DFT results

r2SCAN run on AgInSSe (space group Pm), 1 + 1 superlattice finished: D(E) averaged from about 0.4 eV below to about 0.4 eV above E_F = 0.155 states/eV per atom
MS-B86bl run on CGaHf₂ (space group R3m) finished: D(E) averaged from about 0.4 eV below to about 0.4 eV above E_F = 0.337 states/eV per atom
PBEsol run on AsGa₂Sb (space group P3m1), 1 + 1 superlattice finished: D(E) averaged from about 0.4 eV below to about 0.4 eV above E_F = 0.060 states/eV per atom
rMS-RPBEl run on rock-salt CNb (space group Fm3̄m) finished: D(E) averaged from about 0.4 eV below to about 0.4 eV above E_F = 0.355 states/eV per atom
LAK run on Au₂CuNi₂PdSn₄ (space group P3m1), 1 + 1 superlattice finished: D(E) averaged from about 0.4 eV below to about 0.4 eV above E_F = 0.299 states/eV per atom
r2SCAN run on AlFePRu (space group Pmm2), 2 + 2 superlattice (remark: doubtful) finished: D(E) averaged from about 0.4 eV below to about 0.4 eV above E_F = 0.487 states/eV per atom, spin polarization ratio near the Fermi energy = -19.88 %, largest local spin magnetic moment μ_spin = 2.553 μ_B
HSE06 run on MnNiSe2 (space group P-4m2) finished: D(E) averaged from about 0.4 eV below to about 0.4 eV above E_F = 0.378 states/eV per atom
r2SCAN-L run on La₂N₂Ni₂SiSn (space group P4mm), 1 + 1 superlattice finished: D(E) averaged from about 0.4 eV below to about 0.4 eV above E_F = 0.422 states/eV per atom
r2SCAN+rVV10 run on CoNb₆Rh (space group P4̄m2), 2 + 2 superlattice finished: D(E) averaged from about 0.4 eV below to about 0.4 eV above E_F = 0.859 states/eV per atom
TPSS run on AsIn₂Sb (space group P4/mmm), 1 + 1 superlattice finished: D(E) averaged from about 0.4 eV below to about 0.4 eV above E_F = 0.565 states/eV per atom
r2SCAN run on CuPtAl3 (space group P2/m), 1 + 1 superlattice finished: D(E) averaged from about 0.4 eV below to about 0.4 eV above E_F = 0.191 states/eV per atom
OFR2 run on Ba2FeRuO6 (space group Fm-3m) finished: D(E) averaged from about 0.4 eV below to about 0.4 eV above E_F = 0.461 states/eV per atom, spin polarization ratio near the Fermi energy = 53.64 %, largest local spin magnetic moment μ_spin = 3.857 μ_B
LDA run on Ba₂Ge₄InPt₂Sn (space group P4mm), 1 + 1 superlattice finished: D(E) averaged from about 0.4 eV below to about 0.4 eV above E_F = 0.344 states/eV per atom
r2SCAN+SOC run on BCCo₂Dy (space group I4mm) finished: D(E) averaged from about 0.4 eV below to about 0.4 eV above E_F = 0.573 states/eV per atom, largest local spin magnetic moment μ_spin = 4.607 μ_B, largest orbital moment magnitude on any atom = 0.854 μ_B
PBEsol run on Co₃Ga (space group I4/mmm) finished: D(E) averaged from about 0.4 eV below to about 0.4 eV above E_F = 1.321 states/eV per atom, spin polarization ratio near the Fermi energy = -62.23 %, largest local spin magnetic moment μ_spin = 1.542 μ_B
rSCAN run on HfZrGa2Sn4 (space group Cmmm), 1 + 1 superlattice (remark: doubtful: differences from other cells or methods may come from unequal k-meshes, smearings or other settings) finished: D(E) averaged from about 0.4 eV below to about 0.4 eV above E_F = 0.568 states/eV per atom
PBEsol run on VIr3 (space group Pm-3m) finished: D(E) averaged from about 0.4 eV below to about 0.4 eV above E_F = 0.674 states/eV per atom
LDA run on B2 CoGa (space group Pm3̄m) finished: D(E) averaged from about 0.4 eV below to about 0.4 eV above E_F = 0.598 states/eV per atom
LDA run on Al₄Rh (space group I4/m) (remark: doubtful: the average over energy may be far from the value at the Fermi level itself, and can even change the other way) finished: D(E) averaged from about 0.4 eV below to about 0.4 eV above E_F = 0.385 states/eV per atom
PBEsol run on AgHf₂MgPd₂Zr₂ (space group P4mm), 2 + 2 superlattice finished: D(E) averaged from about 0.4 eV below to about 0.4 eV above E_F = 0.556 states/eV per atom
r2SCAN-L run on Y8ON (space group C2), 1 + 1 superlattice finished: D(E) averaged from about 0.4 eV below to about 0.4 eV above E_F = 1.337 states/eV per atom
r2SCAN+rVV10 run on CsRbCd2Sb2 (space group P4mm) finished: D(E) averaged from about 0.4 eV below to about 0.4 eV above E_F = 0.101 states/eV per atom
optB88-vdW run on NbRuCoAl (space group F-43m) finished: D(E) averaged from about 0.4 eV below to about 0.4 eV above E_F = 0.672 states/eV per atom, spin polarization ratio near the Fermi energy = 39.24 %, largest local spin magnetic moment μ_spin = 0.770 μ_B
r2SCAN run on OTiY₃ (space group Pm3̄m) finished: D(E) averaged from about 0.4 eV below to about 0.4 eV above E_F = 0.852 states/eV per atom, spin polarization ratio near the Fermi energy = -6.92 %